According to DFT-r2SCAN, ideal, defect-free fcc Cu (pulled normal to (320) at 0 K with the lateral lattice held and no shear, in its smallest cell, which allows no slip, tension positive) has a normal stress at 36% strain of 22.1 GPa, a normal stress at 36.75% strain of 22.1 GPa, a normal stress at 37.5% strain of 22.1 GPa, a normal stress at 39% strain of 22.0 GPa, a normal stress at 42% strain of 21.9 GPa and a normal stress at 45% strain of 21.8 GPa.